orthorhombic ordered Hf0.5Ti0.5O2 [Pmmm, #47] was studied in r2SCAN meta-GGA (remark: doubtful), where its mean electron effective mass equals 1.05 m_e. A sheet of WSSe was studied in revPBE, where its mean electron effective mass equals 0.35 m_e.